CuAlGeSe4 (I-4), +2% biaxial strain in the (100) plane, other dimensions held by rev-vdW-DF2 -> calculated E_gap 0.9 eV; vs expt.: unstrained CuAlGeSe4 (tetragonal): band gap = 2.25 eV
spinel MgTi2O4, under 10 GPa by revPBE -> DOS within ~0.4 eV of E_F 0.547 states/eV per atom
defect chalcopyrite CdIn2Te4 (I-4) by r2SCAN -> length of lattice vector a 6.361 Å, unit-cell parameter c 12.58 Å, crystal density 5.562 g/cc, mean nearest-neighbour distance 2.822 Å; vs expt.: a = 6.205, c = 12.4 Å (thiogallate), density = 5.9 g/cm³ (defect chalcopyrite)
Y2CoBiAs (P63/mmc) by PBE -> E_form -0.8 eV atom⁻¹
PdNiSi2 (palladium nickel silicide) (Pmn2_1, no. 31), +3% axial strain in the [001] direction by LDA -> cell volume per atom 13 Å3/atom
Hf-Sc-W-Mo compound HfScW2Mo2 (Imm2, no. 44) by PET-MAD-S 1.6 (machine-learned potential) -> min. optical phonon freq. at Γ (imag. as negative) 131.2 cm⁻¹
InScN2 (P3m1) by vdW-DF (remark: doubtful: it includes the strain energy of another functional's geometry) -> E_form -1.0 eV atom⁻¹
BaCaTi2O6 (barium calcium titanium oxide) (P4/mmm, no. 123), (110) biaxial strain, ε = +1.2% by PET-OMat-S (machine-learned potential) -> energy difference ΔE with respect to the unstrained lattice 3.688 meV per atom, average of the two in-plane principal stresses (tension taken as positive) 3.887 GPa